Computed values

Crystal & Functional & Shortest bond from adsorbate Sc to surface Si [Å] & Shortest bond from adsorbate Sc to surface Sc [Å] & Shortest bond from adsorbate N to surface Sc [Å] & Sc-N bond length within the adsorbate [Å] & Longest C-N bond length within the adsorbate [Å] & Longest Sc-C bond length within the adsorbate [Å] \\
\hline
Sc(N(CH3)2)2 adsorbed on Sc/Si-terminated ScSi(010) (axes c < a < b) & rev-vdW-DF2 & 2.60 & 3.17 & 2.26 & 2.15 & 1.47 & 2.62 \\